Calculated properties

At the ωB97M-V//ωB97X-D3(BJ) level, the breakup of the free negative ion NbF₄⁻ into NbF₃⁻ and F fragments (remark: not checked against measurements; a ground state's spin is unsure) shows a ΔE of dissociation at 0 K of 6.29 eV.
At the ωB97M-V//ωB97X-D3(BJ) level, the gas-phase dissociation Ni(OAc)⁻ → Ni + OAc⁻ (remark: not checked against measurements; a ground state's spin is unsure) shows a ΔE of dissociation at 0 K of 1.59 eV.
At the ωB97M-V//ωB97X-D3(BJ) level, the gas-phase dissociation n-C3F7OCH3⁺ (in loosely held pieces) → C2F5 + CH3OCF2⁺ (parent molecule: heptafluoropropyl methyl ether) (remark: not checked against measurements) shows a ΔE of dissociation at 0 K of 0.12 eV.
According to ωB97M-V//ωB97X-D3(BJ), the gas-phase dissociation Ta(OEt)2⁺ → Ta(OEt) + OEt⁺ (rearranged) (remark: not checked against measurements; a ground state's spin is unsure; spin-contaminated) has a ΔE of dissociation at 0 K of 5.14 eV.
According to ωB97M-V//ωB97X-D3(BJ), the gas-phase dissociation MoO(NH2)⁻ → Mo(NH2)⁻ + O (remark: not checked against measurements) has a ΔE of dissociation at 0 K of 6.75 eV.
According to ωB97M-V//ωB97X-D3(BJ), the gas-phase dissociation Htriaz⁺ (rearranged) → CH3CHNNNHCH(CH3)2⁺ + CH3 (parent molecule: 1,3-diisopropyltriazene) (remark: not checked against measurements; the ion is at best metastable) has a ΔE of dissociation at 0 K of 1.75 eV.
According to ωB97M-V//ωB97X-D3(BJ), the gas-phase dissociation InH2(OEt)⁻ → InH2⁻ + OEt (remark: not checked against measurements; a structure keeps a stray imaginary mode) has a ΔE of dissociation at 0 K of 2.62 eV.
At the ωB97M-V//ωB97X-D3(BJ) level, Si(OSiH₃)⁺ → Si⁺ + SiH₃O (gas phase) (remark: not checked against measurements) shows a ΔE of dissociation at 0 K of 7.07 eV.
According to ωB97M-V//ωB97X-D3(BJ), loss of neutral PF₃ from IrCl(PF₃)₂⁻ to form IrCl(PF₃)⁻ in the gas phase (remark: not checked against measurements; far from the other functionals; includes a large, rough spin-orbit shift) has a ΔE of dissociation at 0 K of 1.40 eV.
According to ωB97M-V//ωB97X-D3(BJ), the gas-phase dissociation GeMe3(NHtBu)⁺ → GeMe3 + NHtBu⁺ (rearranged) (remark: not checked against measurements) has a ΔE of dissociation at 0 K of 0.91 eV.
At the ωB97M-V//ωB97X-D3(BJ) level, the breakup of the free negative ion CrO₂Br⁻ into CrOBr⁻ and O fragments (remark: not checked against measurements; unsure, as CCSD(T) disagrees) shows a ΔE of dissociation at 0 K of 5.83 eV.
According to ωB97M-V//ωB97X-D3(BJ), the breakup of the free negative ion CCl₂I⁻ into CClI⁻ and Cl fragments (remark: not checked against measurements) has a ΔE of dissociation at 0 K of 3.26 eV.